Compound	Symmetry	Case	Functional	Remark	Ionization potential (IP) [eV]
MgNiO3(0001) surface	R-3	18.0 Å thick	HSE06	doubtful: the cell may not be fully relaxed	8.5
CsBi2F7	-	(100)-oriented film, ≈7-Å-thick layer, indices in the ordered crystal's lattice basis	LDA	-	6.9
Pb5SnS6(110) surface	P2/m	10.8 Å thick	r2SCAN	-	4.7
In3GaAs4(11-20) surface	P3m1	6.3 Å thick	HSE06	-	5.6
MgCdTe2(010) surface	Cm	9.2 Å thick	r2SCAN	-	5.9
RbKMnF6(110) surface	F-43m	5.9 Å thick	PBEsol	-	7.0
MgCu2SiS2Se2	Fmm2	(110) surface, 13.8 Å film	N12-SX	-	6.1
KGeNO(100) surface	Pca2_1	14.4 Å thick	r2SCAN	-	5.0
Mg6Si2N(111) surface	Fm-3m	9.8 Å thick	r2SCAN	-	4.0
YFeF6	C2/m	sheet, 2 layers	r²SCAN+rVV10	-	9.0
Li4SrAs2(11-20) surface	R-3m	6.6 Å thick	SCAN	-	4.0
Sn2GeSi(100) surface	Ama2	film thickness: 8.5 Å, termination: H	optB88-vdW	-	4.8